[DFT (r2SCAN)] rearranged amorphous Si3N4 with NH2 and NH groups, recoil ejection of N from the surface, N sitting 2.80 Å below the top atom, 3-fold coordinated to substrate Si, kicked straight out along the normal, lateral cell area 1.16 nm², 0 K (remark: a learned potential made the glass): mean length of its N-Si bonds to the surface (before the kick) = 1.74 Å, Bader charge of the kicked N (before the kick) = -2.30 e, mean Bader charge of the Si bonded to it (before the kick) = 3.06 e